Computed values

r2SCAN predicts that Fe6IrSi (R-3m, #166) has a net magnetic moment of 2.1 μB/atom.
PBEsol gives FeNi9Ti2 (P4/mmm, #123) a net magnetic moment of 0.4 μB/atom.
TM gives Nb3WFe2 (P4/mmm) a net magnetic moment of 0.3 μB/atom.
r2SCANh gives Ni4O8SiSn (F-43m, #216) (magnetic configuration: parallel) a net magnetic moment of 0.6 μB/atom.
PBEsol gives FeGe2Mn (P4/mmm, #123) a net magnetic moment of 0.2 μB/atom.
PBEsol+SOC gives Co2ErZr (P4/mmm, #123) a net magnetic moment of 0.9 μB/atom.
HSE03 gives Co4AgRu5 (P4/mmm) (on the lattice of Co4AgAl5) a net magnetic moment of 1.9 μB/atom.
r2SCAN gives Ag3Se4V (Imm2, #44) a net magnetic moment of 0.1 μB/atom.
BEEF-vdW predicts that Co6Fe5In (Immm, #71) (under biaxial strain of +1.6% in the (001) plane, other dimensions fixed) has a net magnetic moment of 2.0 μB/atom.
r2SCAN predicts that BaAgCrTe3 (P21/m) (spins alternating (010) planes) has a net magnetic moment of 0.0 μB/atom.
N12 gives L12 Pd3V (magnetic configuration: parallel) a net magnetic moment of 0.3 μB/atom.
PBEsol gives Fe3MnNi8 (Fmmm, #69) (+4.5% [001]/[010] shear strain) a net magnetic moment of 1.3 μB/atom.
PBEsol gives Ge2LaMnTi (I-4m2, #119) a net magnetic moment of 0.3 μB/atom.
HSE06 predicts that Ca2Co2Cu (Immm, #71) (collinear up-up-down state) (remark: doubtful: the run may have ended in a false, metastable or unconverged electronic or spin state) has a net magnetic moment of 0.2 μB/atom.
TM predicts that Cr2MnPbSe6 (R3, #146) has a net magnetic moment of 0.9 μB/atom.
r2SCAN gives L12 Fe3Ga (Pm-3m, #221) (uniaxial strain ∥ [110]: +2%, transverse dimensions constant) a net magnetic moment of 1.8 μB/atom.